Q: What does PET-OMAD-S (machine-learned potential) give for SnPb3Se2Te2 [C2/m]?
A: The volume is 30.3 Å³/atom.

Task: estimate the PBE+D3(BJ) result for Sb$_2$STe$_2$ [R3m, no. 160] (+0.75% biaxial strain parallel to (0001)).
Answer: volume 28.6 Å³/atom

Task: estimate the PBE result for GaAlAs$_2$ [P$\bar{4}$m2, no. 115].
Answer: volume 23.8 Å³/atom

Q: What does LDA give for Sn$_4$S$_2$TeSe [Pm, no. 6] (under 1.5 GPa pressure)?
A: The volume is 24.8 Å³/atom.